With DFT-r2SCAN, we obtain for BaCu₂SnSeS₃ (Ama2) a bulk elastic modulus of 48 GPa.
Calculations on NaNpO3 (Pnma) with DFT-r2SCAN yield a bulk elastic modulus of 86 GPa.
With r2SCAN+rVV10, we obtain for BaIn₂Se₂ (R3̄m) a bulk elastic modulus of 35 GPa.
With DFT-r2SCAN, we obtain for InV₆Se₈ (P3̄) a bulk elastic modulus of 56 GPa.
With DFT-r2SCAN, we obtain for IrTa₂O₆ (P4₂/mnm) a bulk elastic modulus of 252 GPa.
Calculations on Pd₆Cu₃Al (P2₁/m) with DFT-r2SCAN yield a bulk elastic modulus of 173 GPa.
Calculations on CaY₆TcSi₈O₂₈ (P1) with DFT-r2SCAN yield a bulk elastic modulus of 112 GPa.
Calculations on Ba4Sm2Cu5TaO14 (P4/mbm) with DFT-r2SCAN yield a bulk elastic modulus of 117 GPa.